First-principles data

formula  space group  case  functional  result
Li2SnF6  P-31m  (10-10) surface, 17.5 Å film  r2SCAN  ⟨d_NN⟩ 1.963 Å; distance between the top and bottom atomic planes of the slab 15.60 Å; minimum distance between any two atoms 1.875 Å
KTiPBr  R3m  (11-20) surface, 3.8 Å thick  PBEsol  ⟨d_NN⟩ 2.622 Å; distance between the top and bottom atomic planes of the slab 2.729 Å; minimum distance between any two atoms 2.354 Å
L10 PtNi  P4/mmm  (110) surface, 7.6 Å film  PBEsol  ⟨d_NN⟩ 2.552 Å; distance between the top and bottom atomic planes of the slab 5.614 Å; minimum distance between any two atoms 2.528 Å
Au5CuSn6  P-3m1  (10-10) surface, 7.6 Å thick  PBE  ⟨d_NN⟩ 2.756 Å; distance between the top and bottom atomic planes of the slab 5.915 Å; minimum distance between any two atoms 2.629 Å
Ni2GeSi  P2_1/m  (0 1 0) surface, 6.8 Å thick  PBE  ⟨d_NN⟩ 2.285 Å; distance between the top and bottom atomic planes of the slab 5.280 Å; minimum distance between any two atoms 2.252 Å
1T-PdTe2  -  (10-10) surface, 10.6 Å thick  PBE  ⟨d_NN⟩ 2.671 Å; distance between the top and bottom atomic planes of the slab 9.271 Å; minimum distance between any two atoms 2.668 Å
Cd2HgS2Te  P3m1  (11-20) surface, 6.4 Å thick  r2SCAN  ⟨d_NN⟩ 2.552 Å; distance between the top and bottom atomic planes of the slab 5.139 Å; minimum distance between any two atoms 2.479 Å
SrSi  -  (100) film, thickness ≈ 9 Å, Sc substituted for the outermost Sr  LDA  ⟨d_NN⟩ 2.696 Å; thickness d from the bottommost to the topmost atom 6.672 Å; shortest interatomic distance between a substituted site and the remainder of the film 2.704 Å
MgCuAl2  -  (001) film, thickness ≈ 11 Å, In substituted for the outermost Al  PBEsol  ⟨d_NN⟩ 2.578 Å; thickness d from the bottommost to the topmost atom 10.43 Å; shortest interatomic distance between a substituted site and the remainder of the film 2.724 Å
Ta2Mo3  Fmmm  (0 1 0) surface, 6.9 Å thick  PBE  ⟨d_NN⟩ 2.720 Å; distance between the top and bottom atomic planes of the slab 4.677 Å; minimum distance between any two atoms 2.672 Å
FeCo2  Cmcm  (001) surface, 6.1 Å film  PBEsol  ⟨d_NN⟩ 2.420 Å; distance between the top and bottom atomic planes of the slab 4.207 Å; minimum distance between any two atoms 2.390 Å
MoB2  P6_3/mmc  (10-10) surface, 10.1 Å thick  PBEsol  ⟨d_NN⟩ 1.897 Å; distance between the top and bottom atomic planes of the slab 7.972 Å; minimum distance between any two atoms 1.662 Å
PdSn4  Ccce  (1 1 0) surface, 8.4 Å thick  r2SCAN  ⟨d_NN⟩ 2.706 Å; distance between the top and bottom atomic planes of the slab 7.309 Å; minimum distance between any two atoms 2.679 Å
RuRh5  C2/m  (1 0 0) surface, 17.0 Å thick  PBEsol  ⟨d_NN⟩ 2.628 Å; distance between the top and bottom atomic planes of the slab 14.94 Å; minimum distance between any two atoms 2.595 Å
quartz (SiO2)  P3_221  (0001) surface, 12.7 Å thick  PBEsol  ⟨d_NN⟩ 1.600 Å; distance between the top and bottom atomic planes of the slab 11.80 Å; minimum distance between any two atoms 1.519 Å
B2NP  R3m  (11-20) surface, 5.8 Å film  PBEsol  ⟨d_NN⟩ 1.573 Å; distance between the top and bottom atomic planes of the slab 5.454 Å; minimum distance between any two atoms 1.433 Å
In2GaSb3  P3m1  (11-20) surface, 4.5 Å thick  PBEsol  ⟨d_NN⟩ 2.698 Å; distance between the top and bottom atomic planes of the slab 3.035 Å; minimum distance between any two atoms 2.605 Å
Fe2Co2PtNi  Amm2  (0 1 0) surface, 7.3 Å thick  PBEsol  ⟨d_NN⟩ 2.457 Å; distance between the top and bottom atomic planes of the slab 5.588 Å; minimum distance between any two atoms 2.408 Å
Ti2InC  P63/mmc  (11-20) surface, 6.2 Å film  PBEsol  ⟨d_NN⟩ 2.248 Å; distance between the top and bottom atomic planes of the slab 4.529 Å; minimum distance between any two atoms 1.978 Å
Cd2ZnS2Se  P3m1  (11-20) surface, 8.3 Å thick  PBE  ⟨d_NN⟩ 2.438 Å; distance between the top and bottom atomic planes of the slab 7.000 Å; minimum distance between any two atoms 2.312 Å
C54 TiGe2  -  (0 1 0) surface, 10.7 Å thick  PBEsol  ⟨d_NN⟩ 2.594 Å; distance between the top and bottom atomic planes of the slab 9.742 Å; minimum distance between any two atoms 2.550 Å
InGaPSb  P3m1  (11-20) surface, 6.3 Å thick  PBEsol  ⟨d_NN⟩ 2.455 Å; distance between the top and bottom atomic planes of the slab 4.859 Å; minimum distance between any two atoms 2.300 Å
ZnSe  -  (110) film, thickness ≈ 12 Å, Te substituted for the outermost Se  PBE  ⟨d_NN⟩ 2.467 Å; thickness d from the bottommost to the topmost atom 11.00 Å; shortest interatomic distance between a substituted site and the remainder of the film 2.558 Å
rock-salt NaBr  -  (1 1 0) surface, 4.3 Å thick  PBE  ⟨d_NN⟩ 2.806 Å; distance between the top and bottom atomic planes of the slab 2.280 Å; minimum distance between any two atoms 2.806 Å